rutile TiO2 with 1 In_Ti and 1 Li_i per 16-f.u. cell, stress-free P1 phase, most stable arrangement tested, ideal rutile frame with a ≤ b, single-domain state at fixed strain and 0 K; r2SCAN+rVV10 with PBEsol's Born charges and ε∞ (remark: this method missed its lab check; the rutile cell can't hold a distortion that may lower it; undoped rutile TiO2 comes out much too soft); mean static permittivity 150; static permittivity along a 132; static permittivity along b 143; static permittivity along c 176
the gas-phase oxidative addition Rh(MeCp) + GeH4 → RhH(GeH3)(MeCp); ωB97X-D3(BJ); Hirshfeld charge on the Rh in the first reactant 0.23 e; Ge-H distance (reacting bond in the second reactant) 1.53 Å; Ge-H Mayer bond order (reacting bond in the second reactant) 0.96; Hirshfeld charge on the Ge in the second reactant 0.24 e
exchange reaction MoH(O)2Cl(g) + SiH4(g) → MoH2(O)2(g) + SiH3Cl(g); CCSD(T)//ωB97X-D3(BJ) (remark: not checked against measurements); reaction enthalpy at 298 K 69.3 kJ/mol
amorphous In-Ga-O with In:Ga = 1:1, O atom (neighbours Ga at 1.91 Å (which has 5 O), In at 2.10 Å (5 O), In at 2.12 Å (6 O)), non-defective cell, melt-quench realization 8, spectrum broadened by 1 eV, photon energies calibrated using the experimental ZnO peak; r2SCAN with a full core hole (remark: not checked against measurements; a learned potential made the glass); peak cross-section of the O K-edge absorption (1st of 4 peaks) 0.98 Mb; peak cross-section of the O K-edge absorption (2nd of 4 peaks) 0.72 Mb; peak cross-section of the O K-edge absorption (3rd of 4 peaks) 0.64 Mb; peak cross-section of the O K-edge absorption (4th of 4 peaks) 0.43 Mb
gas-phase reaction CoCl2 + (CH3)2NNH2 → Co(CH3N(CH3)NH)Cl + HCl; collision-limit rate theory on r2SCAN-D4//ωB97X-D3(BJ) (remark: the same calculation in ωB97M-V missed its lab check on rates; no saddle was found, and the real rate may be far lower; the pair may be trapped as a complex); log10 of an upper bound on the rate constant in cm³ molecule⁻¹ s⁻¹ (100 °C, high-pressure limit) -16.0; log10 of an upper bound on the rate constant in cm³ molecule⁻¹ s⁻¹ (200 °C, high-pressure limit) -14.5; log10 of an upper bound on the rate constant in cm³ molecule⁻¹ s⁻¹ (300 °C, high-pressure limit) -13.6; log10 of an upper bound on the rate constant in cm³ molecule⁻¹ s⁻¹ (400 °C, high-pressure limit) -12.9
(110)-oriented silicon passivated with one hydrogen atom on each topmost atom, ordered monolayer of the alkyne C10H18 (Si-H* + R-C≡CH → Si-CH=CHR*, R = octyl), surface density 4.79 molecules per nm², 2 in each cell; rev-vdW-DF2; number of gauche bonds in the tails 0 per cell; mean number of bonds to the surface 1 per molecule; mean bond length from the molecule's C to the surface's Si 1.88 Å
iridium (space group Fm-3m), surface step with line direction [1-12] on the (110) plane, not reconstructed, height of one monolayer; PBEsol (remark: not checked against measurements; not converged with the slab's thickness or the k-mesh; not resolved from the numerical error); step-step repulsion coefficient A (in an energy per length of A/w² for terraces of width w) 489 meV Å
TaCl5 adsorbed on bare monoclinic HfO2(001), coverage 0.95 per nm², reacted: split into TaCl4 (on Hf and O) and Cl (on Hf), 1 Ta-Cl bond opened; HSE06-D3//r2SCAN+rVV10 (remark: not checked against measurements; the surface is metastable, as it has a lower form; other products may be lower); reactive adsorption energy from the gas (negative if exothermic) -4.95 eV
monoclinic zirconium(IV) oxide, Ga(Zr)–Ta(Zr) center, charge -1, spin 1/2, about C1 symmetry, nucleus: O with 3 Zr at 2.14 to 2.25 Å and 1 Ta at 2.22 Å, 2.22 Å from the atom with the most spin; HSE06; isotropic ¹⁷O hyperfine coupling a 3.23 MHz; axial ¹⁷O hyperfine coupling b (A∥ = a + 2b) -2.21 MHz; quadrupole coupling eQVzz/h of ¹⁷O -1.52 MHz; field-gradient asymmetry η 0.46; net spin on the atom (in its Voronoi cell) 0.033 electrons; net p spin on the atom (in its PAW sphere) -0.001 electrons
normal spinel magnesium aluminium oxide, P(O); r2SCAN with HSE06 band edges (remark: this method missed its lab check on levels); zero phonon line (hole capture at charge -1) 4.13 eV; relaxation energy (hole capture at charge -1) 1.14 eV; mean phonon energy (hole capture at charge -1) 76 meV; lower bound on the Huang Rhys factor (hole capture at charge -1) 15.0; classical barrier to nonradiative capture (hole capture at charge -1) 1.95 eV; emission width at 300 K (hole capture at charge -1) 0.73 eV
diamond-cubic germanium (space group Fd-3m), In(Ge)–N(Ge) center, at the measured lattice, charge -1, spin 1/2, about C3v symmetry, nucleus: Ge with 4 Ge at 2.45 to 2.47 Å, 6.36 Å from the atom with the most spin, mean of 6 alike; DD-PBE0 on HSE06 geometries (remark: the cell is far too small for this state; sensitive to the k-mesh); net spin on the atom (in its Voronoi cell) 0.012 electrons
α-cristobalite SiO2(101) with 4.9 single silanols per nm², C atom (in C4H12NO3Si; bonded to 2 H, N and C) of the adsorbed product of the step O-SiH2(NEt2)* + O3 → O-SiH2(NEtCHMe-OOOH)* (earlier: SiH2(NEt2)2 binds at O-H and loses NEt2 as HNEt2), coverage 0.61 per nm²; HSE06 ΔSCF on r2SCAN+rVV10 geometries (remark: not checked against measurements; the product may have lower forms); core-level C 1s binding-energy shift (relative to C bonded to 2 H, N and C in gaseous SiH2(NEt2)2) 0.23 eV
SiO2/4H-SiC(1-100), O atom (bonded to 1 C at 1.46 Å and 1 Si at 1.66 Å with an angle of 108°; 6.2 Å from the defect's centre; 1.0 Å into the amorphous SiO2 from the interface) at interstitial H (charge +1; 1.3 Å into the amorphous SiO2 from the interface) in a stack; HSE06 ΔSCF (remark: atoms' shifts narrowly missed their lab check; one small model of the interface); core-level O 1s binding-energy shift (relative to the mean line inside the amorphous SiO2 without the defect) -0.26 eV
Ga7AlAs8 (space group F-43m), Hf(Ga), ordered alloy, 24g Wyckoff site, 4-fold As coordination, average bond length 2.46 Å; r2SCAN with HSE06 band edges (remark: spin-orbit coupling matters here, and is left out; less sure for a partly filled d or f shell; this method missed its lab check); transition level above valence band (+1/0) 1.29 eV; transition level below conduction band (+1/0) 0.19 eV
hydroxylated α-Al2O3(1-102), with 4.1 terminal OH and 4.1 bridging OH per nm², after replacing 8.2 OH per nm² by Br, 1.22 nm^2 surface supercell; r2SCAN+rVV10 (remark: a rebuilt layer, which a real surface needn't reach; the starting surface has a lower form); mean Bader charge (added Br bonded to 2 Al) -0.80 e
the reaction cyclo[CH2CH2CH2CH2CH2CH]* → cyclo[CH2CH2CH2CH2CHCH]* + H* on Pt(111); optB88-vdW//rev-vdW-DF2 (remark: not checked against measurements); reaction energy (each species adsorbed separately) -0.04 eV
bare Cu(100) surface, surface Cu atom (bonded to H and 8 Cu, and to Si of the adsorbate; 0.1 Å above the adsorbate-free surface's top heavy atom) beside reacted SiH2Cl2 (split into ClH2Si (on Cu) and Cl (on Cu)), 0.99 nm⁻² coverage; r2SCAN+rVV10 (remark: other products may be lower); bond length Cu-H 1.70 Å; shortest bond length Cu-Cu 2.49 Å; longest bond length Cu-Cu 2.63 Å; bond length Cu-Si (to the adsorbate) 2.37 Å
dicobalt hexacarbonyl tert-butylacetylene adsorbed on bare Rh(111), coverage 1.01 per nm², intact; r2SCAN+rVV10 (remark: this method missed its lab check; partly dissociated, with a bond stretched by over 18%; at best metastable, as a reacted form is lower in r2SCAN+rVV10); adsorption energy (negative if bound) -6.64 eV
hafnium zirconate (space group Pc), Si(Hf)–W(Hf) center, polar orthorhombic phase, Hf and Zr in alternate (001) planes, charge -1, spin 3/2, about C1 symmetry, nucleus: Zr with 7 O at 2.06 to 2.30 Å, 3.34 Å from the atom with the most spin; PBEsol on HSE06 geometries (remark: hardly checked against measurements for such a metal; the isotropic part lacks core polarization); axial ⁹¹Zr hyperfine coupling b (A∥ = a + 2b) 0.21 MHz
Pd2Al3 (space group P-3m1), freestanding [2-1-10]-oriented nanowire, 0.49 nm in diameter,, 5-atom Al3Pd2 repeat unit; r2SCAN (remark: partly reconstructed from the ideal cut); mean change in bond length on relaxing from the ideal cut -1.9 %; largest distance between nuclei across the wire 3.6 Å
pristine GaAs(110), C atom (bonded to H and 2 C, and to Ga of the surface) of intact adsorbed Pt(MeCp)Me3, 0.74 nm⁻² coverage; r2SCAN on r2SCAN+rVV10 geometries (remark: partly dissociated, with a bond stretched by over 18%); Bader charge of C (ground state) -0.28 e; Bader charge of C (with the core hole, counting its charge) -1.26 e; adsorbate's gain of Bader electrons with the core hole (which overstates the charge transfer) 0.31
amorphous In-Ga-O with In:Ga = 1:5, O atom (bonded to 3 Ga at 1.86 to 2.13 Å), quenched, defect-free, sample ID 3; LAK on r2SCAN geometries (remark: such values missed their lab check; a learned potential made the glass); quadrupole coupling C_Q of ¹⁷O 5.39 MHz
B on Si's site with added H near the interface of pseudomorphic Si0.75Ge0.25 on Si(001), 3.4 Å into the Si from interface 1; HISS (remark: one site in one model; one charge is only metastable; the passivant doesn't stay bonded at the defect; the same calculation in HSE06 missed its lab check); transition level above valence band of Si0.75Ge0.25 (0/-1) 2.10 eV; transition level above valence band of Si0.75Ge0.25 (0/-2) 1.39 eV
Ni atom dissolved interstitially in amorphous AlN, net charge +3, Fermi energy at midgap, cell average over ground-state sites; PBEsol on r2SCAN geometries (remark: not checked against measurements; a learned potential made the glass; charge or spin leaves the guest in some cells); solution energy (against bulk Ni) 3.87 eV; solution energy (against a free Ni atom) -1.59 eV
amorphous In-Ga-Zn-O (In:Ga:Zn = 4:2:3), O atom (bonded to 1 In and 3 Zn; 3.33 Å from the defect) at an O vacancy holding one H (charge -1; as H on metal; the missing O was bonded to 1 In, 1 Ga and 1 Zn; nearest metals Ga at 1.8 Å, Zn at 2.5 Å, In at 2.6 Å, Zn at 3.0 Å and In at 3.5 Å); r2SCAN (remark: not checked against measurements; a learned potential made the glass; it may ionize in a larger cell; metals trap two of the electrons, and in HSE06 such forms are almost never as stable as charge +1; without the cell's charged background, about 0.2 eV higher per unit of positive charge; with the core hole its sign may differ); initial-state O 1s binding-energy shift (relative to its element's mean in the defect-free film) -0.23 eV; initial-state O 1s binding-energy shift (relative to the same atom without the defect) 0.04 eV
beta-Ga2O3 (space group C2/m), Ti on Ga's site next to Zn on Ga's site, in its lowest form at each charge; r2SCAN (remark: the supercell may bias an open shell's anisotropy; not checked against measurements); slope of the formation energy with tensile biaxial strain in the (001) plane (charge +1, Fermi level at the valence band top) -95 meV/%; slope of the formation energy with tensile strain under uniaxial stress along [100] (charge +1, Fermi level at the valence band top) -38 meV/%
amorphous In-Ga-Zn-O (In:Ga:Zn = 2:3:1), O atom (bonded to 1 In, 1 Ga and 2 Zn; 3.20 Å from the defect) at an O vacancy with one H 3.9 Å away (charge -1; as H on metal; the missing O was bonded to 1 In, 2 Ga and 1 Zn; the metals nearest to the vacant site are Zn at 1.5 Å, Ga at 1.8 Å, Ga at 2.1 Å, Zn at 2.6 Å and In at 3.6 Å); LAK on r2SCAN geometries (remark: such values missed their lab check; a learned potential made the glass; metals trap two of the electrons, and in HSE06 such forms are almost never as stable as charge +1); quadrupole coupling C_Q of ¹⁷O 4.35 MHz
Si3H8* + Br* → SiH3SiH2SiH2* + HBr* on the Si-terminated (10-11) surface of hexagonal MoSi2; harmonic transition-state theory on optB88-vdW//rev-vdW-DF2 (remark: the same calculation in rev-vdW-DF2 missed its lab check on barriers; a bond is so stretched that an adsorbate may be little more than its pieces); log10 of the backward rate constant in s⁻¹ (300 °C, per site at unit coverages) 2.5
the reaction H2* → 2 H* on Ru(10-15) precovered with 2.4 acac per nm², 1.69 nm² cell, acac: acetylacetonate; harmonic transition-state theory on optB88-vdW//rev-vdW-DF2 (remark: the same calculation in rev-vdW-DF2 missed its lab check on clean surfaces' barriers); log10 of the backward rate constant in s⁻¹ (300 °C, per site at unit coverages) 8.0; log10 of the reaction probability per collision from the gas (300 °C, if the layer doesn't block it) 0.0
IGZO (space group R3m), Gd(Zn), orientationally averaged, ordered configuration, 1×10²⁰ cm⁻³ defects in the +1 charge state, without scattering by free carriers; PBEsol (partly with r2SCAN force constants) + T-matrix and Boltzmann transport (remark: the same calculation in r2SCAN missed its lab check on dopants that give free carriers; the real, disordered material conducts heat much less well); lattice thermal conductivity at 300 K (with only the defect's mass change) 18.8 W/(m K)
clean Ag(111) surface after uptake of 3.5 F atoms/nm², reaction HF(g) → F(surface) + 1/2 H2(g), 0.86 nm^2 surface supercell; RPBE//r2SCAN+rVV10 (remark: r2SCAN+rVV10 missed its lab check); mean reaction energy (from zero up to this coverage) 0.48 eV
amorphous In-Zn-O with In:Zn = 1:5, Zn atom (bonded to 4 O; 3.72 Å from the defect) at interstitial H (charge -1; as a hydroxyl; nearest metals Zn at 2.4 Å, Zn at 2.4 Å, Zn at 2.7 Å, Zn at 2.7 Å and Zn at 3.0 Å); LAK on r2SCAN geometries (remark: such values missed their lab check; a learned potential made the glass; it may ionize in a larger cell; metals trap two of the electrons, and in HSE06 such forms are almost never as stable as charge +1; includes a lasting rearrangement of the glass); quadrupole coupling C_Q of ⁶⁷Zn -25.3 MHz